First-principles data

Q: What does Meep, on r2SCAN+rVV10 give for Re2AgB3 (P-3m1)?
A: The contrast of the mask's dense lines is 96.9 % and the mask's difference in best focus between two pitches is 5.6 nm.